formula & case & theory & remark & result \\
\hline
adsorbed O atom on O-precovered Mo(110), precoverage 8.0 × 10¹⁴ cm⁻² & lateral cell area: 1.12 nm² & rev-vdW-DF2 & - & shortest interfacial O–Mo bond, adsorbate O to surface Mo 2.00 Å \\
adsorption structure of H₂O on bare, non-hydroxylated β-Mo₂N(001) & molecularly adsorbed at 0.69 per nm² & r2SCAN+rVV10 & the surface is metastable, as it has a lower form & closest bonding distance of adsorbate O to surface Mo 2.28 Å; largest change in d(O–H) from the free to the adsorbed molecule 0.009 Å \\